Simulation summary

Compound; Case; Functional; Remark; Result
CH2NH adsorbed on Ir(111); -; r2SCAN+rVV10//rev-vdW-DF2; the same calculation in rev-vdW-DF2 missed its lab check; "ΔE_ads (negative for stable adsorption) -2.17 eV; formation energy relative to CH4(g), NH3(g) and H2(g) 0.51 eV"
amorphous indium gallium zinc oxide with an atomic ratio of In:Ga:Zn = 1:2:1; "O atom (bonded to 1 In and 2 Ga; 2.48 Å from the defect) at an O vacancy holding one H (charge -1; as H on metal; the missing O was bonded to 1 In, 1 Ga and 1 Zn; nearest metals Ga at 1.7 Å, In at 2.1 Å, Zn at 2.5 Å, Ga at 2.9 Å and Ga at 3.1 Å)"; HSE06 on r2SCAN geometries; "such values missed their lab check; a learned potential made the glass; it may ionize in a larger cell; metals trap two of the electrons, and in HSE06 such forms are almost never as stable as charge +1"; ¹⁷O quadrupole coupling constant (C_Q) 5.36 MHz
reaction CHNH2(a) → CNH2(a) + H(a) on RhSi(011) in the MnP structure with Si termination (axes b < a < c); -; RPBE//rev-vdW-DF2; not checked against measurements; reaction energy with each species adsorbed separately 0.57 eV
gas-phase reaction Nb(NEt2)5 → NbH(NEt2)4 + EtN=CHMe; -; ωB97M(2)//PBE0-D3(BJ); not checked against measurements; molar enthalpy of reaction, Δ_rH_m, at 298 K 117.6 kJ/mol
α-gallium nitride; Si-for-N substitution, M_tot = 1 μ_B at q = +2, M_tot = 2 μ_B at q = +1, metastable state at q = +1; HISS; "it has rearranged away from the named sites; one charge is never the lowest (negative U); the same atoms are lower as another defect"; "total mass-weighted distortion ΔQ (+2/+1) 3.67 amu^½ Å; maximum atomic displacement between charge states +2 and +1 0.36 Å"
amorphous indium gallium zinc oxide with an atomic ratio of In:Ga:Zn = 1:3:2; "O atom (bonded to 1 In and 3 Zn; 3.58 Å from the defect) at an O vacancy holding one H (charge +1; as H on metal; the missing O was bonded to 2 In and 1 Ga; nearest metals Ga at 1.8 Å, In at 2.1 Å, In at 2.2 Å, Ga at 3.1 Å and Ga at 3.2 Å)"; HSE06 on r2SCAN geometries; "such values missed their lab check; a learned potential made the glass"; ¹⁷O quadrupole coupling constant (C_Q) -3.92 MHz
Ti(NH3)I3 adsorbed on TiN(100) exposing both N and Ti atoms; -; rev-vdW-DF2; -; "net atoms-in-molecules (AIM) charge of the adsorbate -0.31 e; ΔWF on adsorption, 1.07 nm² per adsorbate 0.72 eV; highest harmonic vibrational frequency of the adsorbate 3374 1/cm"
amorphous Al2O3 with 7.2 OH per nm²; "reaction Mo(CO)6 → Mo(CO)5* + CO at a full inhibitor layer of HCOOH (bound by HCOOH + OH* → CHO2* + H2O; 4.5 per nm²), 1.11 nm² cell, gas at 10 Pa"; transition-state theory on rev-vdW-DF2//r2SCAN+rVV10; "not checked against measurements; from a constrained structure, not a true saddle; one patch of a glass that a learned potential made; the slab has a lower form; with estimated vibrations"; "log10 of the net rate per site in s⁻¹ at 150 °C, ignoring competing reactions -25.8; log10 of the net rate per site in s⁻¹ at 250 °C, ignoring competing reactions -20.8; log10 of the net rate per site in s⁻¹ at 350 °C, ignoring competing reactions -17.5"
an O vacancy near the interface of amorphous HfO2 on amorphous InGaZn4O7; 5.5 Å into the amorphous InGaZn4O7 from interface 1, at a site bonded to 1 In + 3 Zn, Fermi level at the VBM of amorphous InGaZn4O7, against O2 molecules; r²SCAN; "one site in one model; not checked against measurements"; formation energy, charge state 0 3.91 eV
gaseous InMe(hfac); name: (hexafluoroacetylacetonato)(methyl)indium; binary-encounter-Bethe (BEB) theory on Hartree-Fock orbitals with an ωB97M-V threshold; not checked against measurements; "total electron-impact ionization cross section at the peak 21.3 Å²; peak position of the electron-impact ionization cross section 103 eV"
the reaction CH3CH2CH2CH3* → CH3CH2CH2CH2* + H* on Ni/Si-terminated NiSi(010) (axes b < a < c); -; rev-vdW-DF2; not checked against measurements; reaction energy with each species adsorbed separately -0.58 eV
bare Mo(110); "bis(ethylcyclopentadienyl)ruthenium adsorbed on a full inhibitor layer of bis(dimethylamino)dimethylsilane (bound by SiMe2(NMe2)2 → SiC6H17N2* + ½ H2; 2.0 per nm²), 1.54 nm² cell"; optB88-vdW//r2SCAN+rVV10; not checked against measurements; energy change on adsorption of the intact molecule (negative if bound) -1.00 eV